First-principles data

B3LYP-D4/C-PCM gives the first transition state for hydrolysis of the Ga-As bond of the GaAs cluster model Ga(OH)₂(H₂O)-AsH₂ in aqueous solution (3 further explicit waters, in pure water, hydrolysis; at this point: H transfer) a Ga–As_LG distance (LG: leaving group) of 2.454 angstrom and an imaginary frequency (absolute value) of 1071 cm-1.

B3LYP-D4/C-PCM gives the intermediate in the aqueous cleavage of the Ga-As bond of Ga(OH)2(H2O)-AsH2 (a cluster model of GaAs) by water (2 further explicit waters, in pure water, hydrolysis; at this point: with the bond whole and no new group other than water on the metal) a Ga–As_LG distance (LG: leaving group) of 2.494 angstrom.

B3LYP-D4/C-PCM predicts that the second transition state of water attack on the GaAs model cluster Ga(OH)₂(H₂O)-AsH₂ in aqueous solution (Ga–As cleavage pathway) (6 further explicit waters, in pure water, hydrolysis; at this point: Ga-As breaks) has a Ga–As_LG distance (LG: leaving group) of 3.320 angstrom and an imaginary frequency (absolute value) of 40 cm-1.